DFT results

Task: estimate the harmonic transition-state theory on optB88-vdW//rev-vdW-DF2 result for the reaction CH3CC* → CH2CC* + H* on Ru/Si-terminated CsCl-type RuSi(110) (remark: the same calculation in rev-vdW-DF2 missed its lab check on barriers).
Answer: log10 of the forward rate constant in s⁻¹ at 200 °C 0.0, log10 of the forward rate constant in s⁻¹ at 300 °C 2.1, log10 of the forward rate constant in s⁻¹ at 400 °C 3.6 and 300 °C reverse rate constant per site at unit coverages, log10(k/s⁻¹) 5.3

Task: estimate the r2SCAN+rVV10//rev-vdW-DF2 result for the elementary step MoO2Cl2* → MoO2Cl* + Cl* on O-covered Mo(110) with 10.7 preadsorbed O atoms per nm² (1.12 nm² cell) (remark: the same calculation in rev-vdW-DF2 missed its lab check on clean surfaces' barriers; the layer rearranges into a higher form than its reference, and a lower one may exist; an adsorbed state may be short-lived; it may split as it lands; the layer has a lower arrangement that the search missed; the barrier may be far too high, as the path may not begin at the reactant's lowest pose; no saddle was found on the path).
Answer: proposed-path barrier height above the adsorbed initial state 1.06 eV

Q: What does HSE06 ΔSCF on r2SCAN+rVV10 geometries give for a surface O atom (bonded to 3 Hf, and to Hf of the adsorbate; 1.2 Å below the adsorbate-free surface's top heavy atom) beside the adsorbed product of the step O-Hf(NEtMe)3* + O3 → O-Hf(NEtMe)2(NMeCHMe-OOOH)* (earlier: Hf(NEtMe)4 binds at O-H and loses NEtMe as HNEtMe) on hydroxylated m-HfO2(-111) with terminal and bridging OH coverages of 2.3 and 2.3 nm⁻² (coverage 0.76 per nm²) (remark: its lab check passed, but had no case like this; the product may have lower forms)?
A: The O 1s binding energy (referenced to the vacuum level of the adsorbate-free surface, calibrated to one measured line) is 535.23 eV and the oxygen 1s core-electron binding energy shift (ΔCEBE) from the same level in the substrate is 0.04 eV.

Q: What does r2SCAN + Boltzmann transport with a constant mean free path give for ZrNiAl in P-62m, hexagonal (r2SCAN structure) (remark: this method missed its lab check; so anisotropic that a polycrystal's value can lie far from the mean)?
A: The apparent carrier conc. n_Hall at 295 K (from magnitude of avg. R_H) is 0.259 ×10²² cm⁻³.

Task: estimate the PBEsol + Boltzmann transport with a constant mean free path result for LuZn2 in Imma, orthorhombic (r2SCAN structure, axes a < b < c) (remark: not checked against measurements).
Answer: orbital MR (B ⊥ I, Bλ = 100 T nm, three-axis average) 1.4 %, orbital MR (B ⊥ I, Bλ = 1000 T nm, three-axis average) 31 %, orbital LMR at B × MFP = 100 T nm (mean of three axes) 0.58 % and orbital LMR at B × MFP = 1000 T nm (mean of three axes) 12 %

Q: What does r2SCAN+rVV10 give for monoclinic P21/c ZrO2 co-doped with Ba (6.25%) and W (6.25%) on the cation sublattice (stress-free, one quasi-random Zr28Ba2W2O64 cell)?
A: The direction-averaged clamped-strain static permittivity is 24.1, the lowest principal static κ at fixed strain is 19.5, the second-largest principal static permittivity at constant strain is 25.4 and the largest principal static ε_r at constant strain is 27.5.

Q: What does a collision-limit estimate on CCSD(T)//PBE0-D3(BJ) with Lindemann falloff give for the gas-phase reaction IrCl(CO)3 → Ir(CO)3 + Cl (remark: not checked against measurements)?
A: The upper bound on the rate constant as log10(k/s⁻¹), 300 °C, 100 Pa N2 is -18.0.

Task: estimate the transition-state theory on HSE06-D3(BJ)//r2SCAN+rVV10 result for the etch step (*O)3SiF + HF(g) + H2O(g) → (*O)2SiF2 + *OH + H2O(g) (HF breaking the Si-O back bond, with H2O as the proton's relay) on α-cristobalite SiO2(101) with 4.9 single Si-OH groups per nm² (1.63 nm² cell) (remark: r2SCAN+rVV10 missed its lab check on barriers; a lower path may exist; the products lie above the transition state).
Answer: log10 of the unimolecular rate constant in s⁻¹ at 25 °C, adsorbed state to transition state -12.5, log10 of the unimolecular rate constant in s⁻¹ at 250 °C, adsorbed state to transition state -2.4 and log10 of the unimolecular rate constant in s⁻¹ at 600 °C, adsorbed state to transition state 3.0

Q: What does HSE06 give for near-interface oxygen vacancy in a-HfO2/a-Al2O3 (1.7 Å into the amorphous HfO2 from interface 2, at a site bonded to 1 Al + 2 Hf) (remark: one site in one model; this method missed its lab check)?
A: The Fermi contact coupling of 177Hf at the atom carrying the most spin, charge state -1 is 176.3 MHz.

Task: estimate the r2SCAN+rVV10 result for Lu+Ta co-substituted HfO2 with the tetragonal P42/nmc structure (cation-site fractions: 12.5% Lu, 12.5% Ta) (stress-free, one quasi-random Hf24Lu4Ta4O64 cell) (remark: not checked against measurements).
Answer: smallest pseudocubic lattice constant 5.067 Å, pseudocubic lattice parameter b_pc, with a_pc ≤ b_pc ≤ c_pc 5.080 Å and max(a_pc, b_pc, c_pc) 5.163 Å

Task: estimate the one-shot HSE06 on r2SCAN+rVV10 orbitals and geometries result for a Pca2_1 Hf0.5Zr0.5O2 (110) slab in vacuum (8 cation layers) (polar axis c, Hf and Zr in alternate planes, with 3 × (O added as a peroxide) on each face per 37 Å² cell) (remark: not checked against measurements).
Answer: surface energy (mean of both faces, relative to the crystal and free O2 at 0 K) 2.4 J m-2, E_rel w.r.t. monoclinic P21/c bulk and O2(g) at 0 K 757.3 meV per cation, E(parent bulk) − E(monoclinic P21/c bulk) 66.7 meV per cation, ΔE_rxn for bare film + O2 → surface peroxide, per O added (negative if exothermic) 0.622 eV and shift in bulk-based ionization potential from the bare-slab value (averaged over both surfaces) 2.79 eV

Task: estimate the r2SCAN + transition-state theory with r2SCAN vibrations result for a W vacancy defect in W5Si3 (pentatungsten trisilicide) in I4/mcm, tetragonal (remark: this method missed its lab check on diffusion in compounds).
Answer: log10 of the defect diffusivity in the basal plane in cm²/s at 300 °C -39.2